Computed values

r²SCAN+rVV10 predicts that a surface Hf atom (bonded to 6 O, and to O of the adsorbate; 1.6 Å below the adsorbate-free surface's top heavy atom) beside the adsorbed product of the step O-H* + Ir(acac)3 → O-Ir(acac)2* + Hacac on OH-terminated m-HfO2(-111) (terminal OH: 2.3 nm⁻², bridging OH: 2.3 nm⁻²) (adsorbed at a surface density of 0.76 × 10¹⁴ per cm²) (remark: the product may have lower forms) has a shortest bond length Hf-O of 2.05 Å, a longest bond length Hf-O of 2.28 Å and a bond length Hf-O (to the adsorbate) of 2.35 Å.